First-principles data

Compound  System  Functional  Remark  Result
SiF3-Si(SiH3)(GeH3)2 SiGe cluster model with its Si-Si bond oxidized by HO2⁻ in aqueous solution  3 extra explicit H2O, [etchant] = 1 M, multistep oxidation, not the lowest path found  r2SCAN-D4/SMD//B3LYP-D4  this method missed its lab check; rough, as a constrained structure stands in for a saddle  Gibbs energy of activation at 25 °C taken as the largest increase from the reactants or any preceding minimum 38.7 kJ mol⁻¹
aqueous oxidation of the Si-H bond of SiH-H on an edge of a ten-atom cage cut from silicon and capped with H, as on a (100) face (a cluster model of silicon) by ClO⁻  stepwise oxidative pathway, 1 M etchant, 3 added explicit waters  r2SCAN-D4/SMD//B3LYP-D4  this method missed its lab check; only the oxidant's O transfer was searched, and its Cl transfer may be much faster  Gibbs energy of activation at 25 °C taken as the largest increase from the reactants or any preceding minimum 45.0 kJ mol⁻¹; decadic logarithm of the Eyring–Polanyi rate per bond in s⁻¹ at 25 °C with etchant at 1 mol dm⁻³ 4.9
aqueous TaO(OH)2-OTaO(OH)2 + H2O2 reaction (Ta–O cleaved, etchant O–O bond preserved, Ta2O5 cluster model)  extra explicit waters: 3, etchant: 1 M, path: new group binds to the metal first  ωB97M-V/SMD//B3LYP-D4  this method missed its lab check; the metal has fewer neighbors than in many solids, so may react far more easily than its film; the metal may hold too few waters; ωB97M-V's barriers on metals are below measured ones; forms with a further bridge, which can be much lower, were left out  Gibbs free energy barrier at 25 °C (largest rise from the reactants or any preceding minimum, including off-path minima) 74.6 kJ mol⁻¹; decadic logarithm of the Eyring–Polanyi rate per bond in s⁻¹ at 25 °C with etchant at 1 mol dm⁻³ -0.3
aqueous cleavage of the Hf-O bond of Hf(OH)3-OTi(OH)3 (a cluster model of doped or mixed HfO2) by acid hydrolysis with H3O⁺  with 3 extra water molecules treated explicitly, 1 mol L⁻¹ etchant, via hydrolysis  r2SCAN-D4/SMD//B3LYP-D4  this method missed its lab check; the metal has fewer neighbors than in many solids, so may react far more easily than its film; the metal may hold too few waters; ωB97M-V's barriers on metals are below measured ones; forms with a further bridge, which can be much lower, were left out  Gibbs energy of activation at 25 °C taken as the largest increase from the reactants or any preceding minimum 61.3 kJ mol⁻¹; decadic logarithm of the Eyring–Polanyi rate per bond in s⁻¹ at 25 °C with etchant at 1 mol dm⁻³ 2.1
the aqueous cleavage of the Si-N bond of Si(NH2)2(OH)-NHSiH3 (a cluster model of silicon nitride) by HF2⁻  4 further explicit waters, etchant at 1 mol/L, associative path  LC-ωPBE-D3(BJ)/SMD//B3LYP-D4  this method missed its lab check; probably overstates the barrier, as another protonated group would leave first; ωB97M-V's Si-N barriers are far below those from measured etch rates  Gibbs energy of activation at 25 °C taken as the largest increase from the reactants or any preceding minimum 66.2 kJ mol⁻¹; decadic logarithm of the Eyring–Polanyi rate per bond in s⁻¹ at 25 °C with etchant at 1 mol dm⁻³ 1.2
aqueous cleavage of the Si-Si bond of SiF2-Si on an edge of a ten-atom cage cut from silicon and capped with H, as on a (100) face (a cluster model of silicon) by acid hydrolysis with H3O⁺  3 further explicit waters, etchant at 1 mol/L, a second alternative to the lowest path found, direct path with no adduct  ωB97M-V/C-PCM//B3LYP-D4  this method missed its lab check; probably too high, as the hydronium must stay beside the bond  Gibbs energy of activation at 25 °C taken as the largest increase from the reactants or any preceding minimum 166.3 kJ mol⁻¹
Si(OH)3-Si(SiH3)(GeH3)2 SiGe cluster model with its Si-Si bond oxidized by HO2⁻ in aqueous solution  stepwise oxidative pathway, 1 M etchant, 3 added explicit waters  LC-ωPBE-D3(BJ)/SMD//B3LYP-D4  this method missed its lab check  Gibbs energy of activation at 25 °C taken as the largest increase from the reactants or any preceding minimum 60.6 kJ mol⁻¹; decadic logarithm of the Eyring–Polanyi rate per bond in s⁻¹ at 25 °C with etchant at 1 mol dm⁻³ 2.2
the aqueous cleavage of the Si-Ge bond of Si(OH)3-Ge(GeH3)3 (a cluster model of SiGe) by HF  3 further explicit waters, etchant at 1 mol/L, associative path  LC-ωPBE-D3(BJ)/SMD//B3LYP-D4  this method missed its lab check; ωB97M-V's barriers for Ge and SiGe are far above those from measured etch rates  Gibbs energy of activation at 25 °C taken as the largest increase from the reactants or any preceding minimum 64.7 kJ mol⁻¹; decadic logarithm of the Eyring–Polanyi rate per bond in s⁻¹ at 25 °C with etchant at 1 mol dm⁻³ 1.5
Ge-Ge bond cleavage by F⁻ in the germanium cluster model Ge(GeH3)(OH)F-GeH3 in water  associative pathway, 3 additional explicit waters, etchant concentration 1 mol/L  ωB97M-V/C-PCM//B3LYP-D4  this method missed its lab check; ωB97M-V's barriers for Ge and SiGe are far above those from measured etch rates  Gibbs energy of activation at 25 °C taken as the largest increase from the reactants or any preceding minimum 116.5 kJ mol⁻¹; decadic logarithm of the Eyring–Polanyi rate per bond in s⁻¹ at 25 °C with etchant at 1 mol dm⁻³ -7.6
F⁻-induced Si–H bond scission in the SiGe model cluster SiH(GeH3)(OH)–H in water  associative pathway, 3 additional explicit waters, etchant concentration 1 mol/L  PBE0-D3(BJ)/SMD//B3LYP-D4  this method missed its lab check; rough, as its top isn't a saddle  Gibbs energy of activation at 25 °C taken as the largest increase from the reactants or any preceding minimum 80.5 kJ mol⁻¹; decadic logarithm of the Eyring–Polanyi rate per bond in s⁻¹ at 25 °C with etchant at 1 mol dm⁻³ -1.3
Si–H bond cleavage in Si(SiH3)3-H (Si cluster model) by H2O in aqueous solution  direct mechanism in pure water, no adduct, 6 extra explicit H2O  PBE0-D3(BJ)/SMD//B3LYP-D4  this method missed its lab check  Gibbs energy of activation at 25 °C taken as the largest increase from the reactants or any preceding minimum 134.0 kJ mol⁻¹; log10 of the pseudo-first-order Eyring rate constant per bond in s⁻¹ at 25 °C in pure water -10.7
the aqueous oxidation of the Si-H bond of SiH(SiH3)2-H (a cluster model of silicon) by HO2⁻  4 further explicit waters, etchant at 1 mol/L, multistep oxidation  DLPNO-CCSD(T)/CBS//B3LYP-D4 plus ωB97M-V/SMD solvation  this method missed its lab check  Gibbs energy of activation at 25 °C taken as the largest increase from the reactants or any preceding minimum 71.1 kJ mol⁻¹; decadic logarithm of the Eyring–Polanyi rate per bond in s⁻¹ at 25 °C with etchant at 1 mol dm⁻³ 0.3
the aqueous oxidation of the Si-Si bond of SiH(SiH3)(OH)-SiH3 (a cluster model of silicon) by H2O2 with F⁻  3 further explicit waters, etchant at 1 mol/L, its parts already together, multistep oxidation  LC-ωPBE-D3(BJ)/SMD//B3LYP-D4  this method missed its lab check  Gibbs energy of activation at 25 °C taken as the largest increase from the reactants or any preceding minimum 94.3 kJ mol⁻¹; log10 of the reaction rate per bond in 1/s from the Eyring equation at 25 °C with the preassociated etchant complex at 1 M -3.7
HF-assisted oxidation by H2O2 in water of the Ge-Si bond in a GeH3-SiH3 cluster representing SiGe  3 extra explicit H2O, preassociated etchant at 1 mol/L, multistep oxidation  ωB97M-V/C-PCM//B3LYP-D4  this method missed its lab check; ωB97M-V's barriers for Ge and SiGe are far above those from measured etch rates  Gibbs energy of activation at 25 °C taken as the largest increase from the reactants or any preceding minimum 138.4 kJ mol⁻¹; log10 of the reaction rate per bond in 1/s from the Eyring equation at 25 °C with the preassociated etchant complex at 1 M -11.5
oxidation of Si(OH)2F-CH2SiH3 at its Si-C bond by HO2⁻ ion in water (cluster model of SiC or SiCO)  stepwise oxidative pathway, 1 M etchant, 3 added explicit waters  ωB97M-V/C-PCM//B3LYP-D4  this method missed its lab check; probably too high, as this functional overestimates saddles with a long O-O bond  Gibbs energy of activation at 25 °C taken as the largest increase from the reactants or any preceding minimum 130.4 kJ mol⁻¹; decadic logarithm of the Eyring–Polanyi rate per bond in s⁻¹ at 25 °C with etchant at 1 mol dm⁻³ -10.0
the aqueous oxidation of the Si-Si bond of SiH2(SiH3)-SiH3 (a cluster model of silicon) by HO2⁻  1 further explicit water, etchant at 1 mol/L, multistep oxidation  ωB97M-V/C-PCM//B3LYP-D4  this method missed its lab check; with so few waters the barrier may be far off  Gibbs energy of activation at 25 °C taken as the largest increase from the reactants or any preceding minimum 26.1 kJ mol⁻¹; decadic logarithm of the Eyring–Polanyi rate per bond in s⁻¹ at 25 °C with etchant at 1 mol dm⁻³ 8.2